Crystal & Space group & Method & K_0 [GPa] \\
\hline
KMnCl4 & P-1 & r²SCAN+U+rVV10 & 20 \\
perovskite BiInO3 & Pna21 & r2SCAN & 105 \\